Simulation summary

Compound  Symmetry  Theory  Remark  Highest phonon wavenumber at q = 0 (without LO–TO splitting) [1/cm]
FeCo2Pt intermetallic  Pmmm, orthorhombic  EAM (force field)  without LO-TO splitting  288
HfTiSi4 (hafnium titanium silicide)  P2/c, monoclinic  SevenNet-0 (machine-learned potential)  without LO-TO splitting  324
Ru2GeSi  P21, monoclinic  PET-MAD-S 1.6 (machine-learned potential)  without LO-TO splitting  397
AuCuSn2 intermetallic  P-3m1, trigonal  PBE  without LO-TO splitting  191
BiSbSTe2  C2/m  PET-OMat-S+D3(BJ) (machine-learned potential)  without LO-TO splitting  205
HfZrN2 (hafnium zirconium nitride)  P-6m2, hexagonal  MACE-MPA-0 (machine-learned potential)  without LO-TO splitting  605
AuAlC2N4  C2/m, monoclinic  PET-OMat-S (machine-learned potential)  without LO-TO splitting  2193
In2Al3P2As3  R3m  PET-OMAD-S (machine-learned potential)  without LO-TO splitting  427